Computed values

K4InI5 (I4/m) was studied in GGA-PBEsol, where its electron effective mass equals 0.42 m_e.
MgGa2PbN4 (magnesium gallium lead nitride) (I-42m) was studied in DFT-LDA, where its electron effective mass equals 0.11 m_e.